Simulation summary

compound, space group, system, functional, γ_surf [J m⁻²]
TaBP2O9 (110) surface, "P2/c, No. 13", -, r2SCAN, 0.7
CaLa3Rh4O14 (101) surface, "Pmna, No. 53", -, r2SCAN, 1.0
HfTa2TeO10 (001) surface, "I-4m2, No. 119", -, r2SCAN, 1.3
TiV2W (111) surface, "Fm-3m, No. 225", -, r2SCAN, 2.5
Sr2CdSb2, Cmc21, (150) surface, r²SCAN+rVV10, 0.7
ZnSb2 (100) surface, "P43212, No. 96", -, r²SCAN+rVV10, 0.5
Cs6AuCd, Amm2, (031) surface, r²SCAN+rVV10, 0.1
Ag2PS3, P21/c, (10-2) surface, r2SCAN, 0.3
Cs2AuH2I, P4/mmm, (110) surface, r²SCAN+rVV10, 0.2
1T-NbSe2, P-3m1, (0001) surface, r²SCAN+rVV10, 0.2
C1b MnAuSn (331) surface, -, -, r2SCAN, 1.0
Cs4Al2O4(O2), "P-1, No. 2", (100)-oriented surface, r2SCAN, 0.1
TiP-type HfAs (10-12) surface, "P63/mmc, No. 194", -, r2SCAN, 1.4
ZnGa3Al2As6 (001) surface, "P-4m2, No. 115", -, r2SCAN, 0.8
Sr2MnWO6, P21/c, (010) surface, r2SCAN, 1.0
Y2Sc2Te3Se2S2 (001) surface, "P2/m, No. 10", -, r2SCAN, 0.3